Computed values

| compound | system | functional | remark | result |
|---|---|---|---|---|
| monoclinic HfO2 | Cr incorporated on the Hf sublattice, total magnetic moment 1 μB for q = +1 and 2 μB for q = 0 | HISS + one-dimensional multiphonon theory with HSE06 coupling | the carrier changes its orbital on the way; the host also self-traps holes; from an extrapolated curve; such values missed their lab check badly, and real capture can be far faster | hole capture cross section by direct multiphonon emission at 300 K for the defect in charge state 0 3.2e-16 cm² |
| bare Cu(111) surface | reaction BuCCH → C6H9* + H* (by C-H scission; BuCCH = 1-hexyne), A = 0.88 nm², P = 10 Pa | transition-state theory on rev-vdW-DF2//r²SCAN+rVV10 | this method missed its lab check on sticking probabilities | activation energy for reaction out of the adsorbed state from the Arrhenius equation at 250 °C 1.45 eV; base-10 logarithm of the unimolecular rate constant from the adsorbed state in s⁻¹ at 250 °C 0.2; log10(k_−1/s⁻¹) for the reverse step at 250 °C 3.4; log10 of the reaction probability per surface collision at 250 °C -4.2 |